Simulation summary

The (001) surface of MnGe in P213 (9.5 Å film) was studied in PBEsol (remark: doubtful: it includes the strain energy of another functional's geometry), where its surface energy γ equals 1.7 J/m^2. Within PBEsol, the (001) surface of karrooite (MgTi2O5) in Cmcm (15.2 Å film) (remark: doubtful: it includes the strain energy of another functional's geometry) is found to have a surface energy γ of 1.3 J/m^2. Within revPBE+D3(BJ), a (100)-oriented beta-gallium oxide surface (film thickness 6.0 Å) (remark: doubtful: it includes the strain energy of another functional's geometry) is found to have a surface energy γ of 0.8 J/m^2. a (112̄0)-oriented CuPt-type GaAs₀.₅Sb₀.₅ surface (film thickness 8.3 Å) was studied in PBEsol, where its surface energy γ equals 0.6 J/m^2. Within PET-OMAD-S (machine-learned potential), a (112̄0)-oriented PbSSeSn surface in R3m (film thickness 8.5 Å) is found to have a surface energy γ of 0.3 J/m^2. The (100) surface of InBi in P4/nmm (7.3 Å film) was studied in LDA, where its surface energy γ equals 0.6 J/m^2. Within PBE, a (112̄0)-oriented AlIn₄N₂Sb₃ surface in R3m (film thickness 8.3 Å) is found to have a surface energy γ of 0.1 J/m^2. a (100)-oriented AsKNa₂O₄ surface in I4̄2m (film thickness 8.6 Å) was studied in r2SCAN+D3(BJ)-ATM (remark: doubtful: it includes the strain energy of another functional's geometry), where its surface energy γ equals 0.7 J/m^2.